Calculated properties

At the r2SCAN+rVV10 level, non-polar orthorhombic (Pbcn) HfO2 with S on 6.25% of the anion sites (fully relaxed Hf₃₂O₆₀S₄ supercell) shows an effective CN of Hf of 5.6, a mean bond length around Hf of 2.092 Å, an effective CN of O of 2.9, a mean bond length around O of 2.088 Å, an effective CN of S of 3.8 and a mean bond length around S of 2.544 Å.